hydroxylated bixbyite In2O3(111) bearing 3.4 bridging OH groups per nm², reaction O-H* + SiH2Cl2 → O-SiH2Cl* + HCl (first ligand exchange), periodic cell with a 1.78 nm² cross section by r2SCAN+rVV10 (remark: the saddle covers only part of the step; charges from the smooth valence density) -> Bader partial charge q of the H reaction center in the transition state 0.67 e, Bader partial charge q of the Si reaction center in the transition state 2.78 e, Bader partial charge q of the Cl reaction center in the transition state -0.74 e
amorphous SiO2 with 4.1 OH groups per square nanometer, reaction O-H* + O-Cu(acac)* → (O)2Cu* + Hacac (later ligand exchange; following O-H* + Cu(acac)2 → O-Cu(acac)* + Hacac; the grafted Cu is bonded to one O and one OH of the surface), 1.45 nm² slab cell by r2SCAN+rVV10 (remark: one patch of a glass that a learned potential made) -> Bader charge of reacting H (TS) 0.65 e, Bader charge of reacting Cu (TS) 1.27 e
otherwise hydrogen-covered InN(0001) surface, reaction NH2* + H* → NH3(g) (recombinative desorption) at two neighbouring top atoms (In-NH2 and In-H), three-quarters of the surface atoms H-terminated, A = 1.30 nm² per cell by r2SCAN+rVV10 (remark: the surface rearranged as it relaxed) -> Bader charge of reacting H (TS) -0.05 e, Bader charge of reacting N (TS) -1.17 e
hydroxylated MgO(111), with 13.1 bridging OH per nm², reaction O-H* + ZnEt2 → O-ZnEt* + C2H6 (first ligand exchange), 0.91 nm² cell by r2SCAN+rVV10 (remark: charges from the smooth valence density) -> Bader partial charge q of the H reaction center in the transition state 0.48 e, Bader partial charge q of the Zn reaction center in the transition state 1.04 e, Bader partial charge q of the C reaction center in the transition state -0.28 e
otherwise clean AlAs(110) surface, reaction AsH2* → AsH* + H* (decomposition of an adsorbed fragment; the group's H moves to a surface As atom that is three or more bonds from its site) at two bonded surface atoms (Al-AsH2 and As-H), 1.36 nm² slab cell by r2SCAN+rVV10 -> Bader charge of reacting H (TS) -0.01 e
β-Si3N4(0001) surface with 6.0 OH/nm² and 6.0 NH/nm², reaction O-H* + ZnEt2 → O-ZnEt* + C2H6 (first ligand exchange), 1.50 nm² slab cell by r2SCAN+rVV10 -> Bader charge of reacting H (TS) 0.46 e, Bader charge of reacting Zn (TS) 0.92 e, Bader charge of reacting C (TS) -0.42 e